formula & symmetry & method & result \\
\hline
Na2PbO3 & C2/m & DFT-r2SCAN & mean Bader basin volume (Na) 8.1 Å³; mean Bader basin volume (Pb) 14.2 Å³; mean Bader basin volume (O) 15.9 Å³ \\
tetragonal MnNi5Zn4 & P4/mmm & DFT-r2SCAN & shear modulus 63.4 GPa; Young's modulus 169 GPa; Poisson ratio 0.33; density 8.63 g/cm³; hydrostatic bulk modulus 166 GPa; universal anisotropy index 4.6 \\
tetragonal Ca2Cu2Y & P4/mbm & DFT-r2SCAN & volume 25 Å³ per atom \\
monoclinic AcNd2Rb3Se6 & C2/m & r2SCAN+rVV10 & formation energy -2.0 eV per atom \\
tetragonal Ag2MgO4 & I41/a & DFT-r2SCAN & density 6.33 g/cm³ \\
tetragonal Au2InSr5 & I4/mcm & DFT-r2SCAN & interband ε2 (3 eV) 2.2; interband ε2 (5 eV) 3.9 \\
trigonal Nb2O9Sr3V & P-3m1 & r2SCAN+U & elastic constant (C11) 283 GPa; elastic constant (C12) 92.0 GPa; elastic constant (C13) 103 GPa; elastic constant (C33) 272 GPa; elastic constant (C44) 108 GPa; elastic constant (C14) -16.9 GPa \\
La8P3Se5 & R-3m & r2SCAN+rVV10 & unscreened plasma energy of free electrons 3.41 eV; least unscreened plasma energy over polarisations 3.11 eV; lowest plasmon 1.69 eV; width of clear window above plasmon 0.18 eV; sunlight absorbed by an opaque piece 54 %; daylight through a 10 nm film 79 % \\